Simulation summary

According to RPBE, Sn substitution for Al at the (101)[010] symmetric tilt GB in CuAl2 (θ phase) (0.92 nm² per solute atom) (remark: not checked against measurements; a lower structure of the clean boundary exists) has a solute binding energy at the most stable site relative to a substitutional site in bulk CuAl2, negative if bound of -0.33 eV.